HfPt₄S₄Se₆ in C2/m, 2D sheet, layer count 2; r²SCAN; electron affinity: 4.80 eV
MoSeTe, 2D sheet; PBEsol; electron affinity: 3.68 eV
CuAlTe2 in Pm, sheet, 2 layers; HSE06+D3 (remark: doubtful); electron affinity: 3.35 eV
(100)-oriented KNaCdSnS₄ surface in I4̄, 7.0 Å slab; HSE06; electron affinity: 3.50 eV
(100)-oriented Ca₂ZnNAs surface in P2₁/m, 6.3 Å slab; PBEsol+D3; electron affinity: 1.27 eV
(100)-oriented KCd₂F₅ surface in Immm, 3.5 Å slab; PBEsol; electron affinity: 3.31 eV
WMoTe4 in Cmm2, sheet, 3 layers; HSE06; electron affinity: 3.63 eV
(101̄0)-oriented Al₂O₃ surface in P6₃/mmc, 5.2 Å slab; HSE06; electron affinity: 2.80 eV; vs measured: Al2O3 (amorphous): electron affinity = 3 eV
MgBe2S3 in Cc, (010) surface, 10.9 Å film; WC; electron affinity: 2.70 eV
CdZn3S4 in R3m, (11-20) surface, 3.9 Å film; PBEsol; electron affinity: 3.47 eV
BeHgS2 in Pna21, (100) surface, 9.6 Å film; HSE06; electron affinity: 3.84 eV
As₂Se₃, 2D sheet; LDA; electron affinity: 4.73 eV
TaMoReS₆ in Cm, 2D sheet, layer count 2; LDA (remark: doubtful); electron affinity: 4.63 eV
(001)-oriented WTiO₄ surface in P2₁, 15.2 Å slab; PBEsol; electron affinity: 5.87 eV
(100)-oriented Mg₅STe₄ surface in I4̄m2, 9.0 Å slab; SCAN (remark: doubtful: the cells may differ in a second way, such as a distortion that only some of them made, so their differences needn't come from the stated change); electron affinity: 3.07 eV
HgZnSe2 in Cm, (010) surface, 4.1 Å film; SG4; electron affinity: 3.76 eV
(101̄0)-oriented CaPb₂Te₃ surface in P3̄m1, 11.8 Å slab; r²SCAN; electron affinity: 3.92 eV
(110)-oriented BeCd₂O₃ surface in Cmc2₁, 5.0 Å slab; r2SCAN+D3(BJ)-ATM; electron affinity: 4.09 eV
Y4N2Te3 in C2/m, (010) surface, 8.1 Å film; AM05; electron affinity: 2.78 eV
CaS₂O₆, scandium incorporated on the calcium sublattice in a sheet, substituted fraction x = 1/4; r2SCAN+D3(BJ); electron affinity: 2.22 eV
CaZrV2O8 in I-4m2, (100) surface, 7.0 Å film; HISS+SOC; electron affinity: 4.08 eV
YSiTe₃ in P3̄1m, 2D sheet, layer count 3; LDA+SOC; electron affinity: 4.97 eV
Mo₂S₃Se in Pmc2₁, 2D sheet, number of layers: 1; HSE06+D3 (remark: doubtful); electron affinity: 4.14 eV
(010)-oriented BaBi₂O₆ surface in Fddd, 8.1 Å slab; optPBE-vdW; electron affinity: 5.18 eV
KZnP, (112̄0) surface slab, with a thickness of about 8 Å; N12-SX; electron affinity: 1.84 eV
(112̄0)-oriented MgCN₂ surface in R3̄m, 8.2 Å slab; BLYP; electron affinity: 1.70 eV
(110)-oriented KBaHgSb surface in F4̄3m, 11.6 Å slab; r²SCAN; electron affinity: 1.99 eV
(112̄0)-oriented CsInBiH surface in P3m1, 9.5 Å slab; LAK; electron affinity: 2.53 eV
Pb2CdSSe2 in Imm2, (010) surface, 8.9 Å film; HSE06; electron affinity: 3.31 eV
(110)-oriented Sr₂SnO₄ surface in Cmce, 13.0 Å slab; LDA; electron affinity: 3.20 eV
(010)-oriented HgZn₂Te₃ surface in Cc, 13.2 Å slab; PBEsol+D3(BJ); electron affinity: 3.89 eV
(010)-oriented Ba₂CN₂I₂ surface in C2/m, 11.9 Å slab; vdW-DF2; electron affinity: 2.47 eV